First-principles data

formula & symmetry & theory & highest principal refractive index at 450 nm \\
\hline
Ti2MgBi2PbO9 & P3c1 & r²SCAN with the gap of HSE06, with independent particles & 2.61 \\
anatase TiO2 & I41/amd & r²SCAN with the gap of HSE06, with independent particles & 2.49 \\
MgTi4O9 & P-1 & r²SCAN with the gap of HSE06, with independent particles & 2.51 \\
α-bismuth orthoniobate & - & r²SCAN with the gap of HSE06, with independent particles & 2.45 \\
NbTiMgBiPb2O9 & P3c1 & r²SCAN with the gap of HSE06, with independent particles & 2.55 \\
NbBa2Li3N4 & Cc & r²SCAN with the gap of HSE06, with independent particles & 2.61 \\
AlBe4AsSe4 & Cmc2_1 & r²SCAN with the gap of HSE06, with independent particles & 2.70 \\
AlRuLiH6 & R3 & r²SCAN with the gap of HSE06, with independent particles & 2.25 \\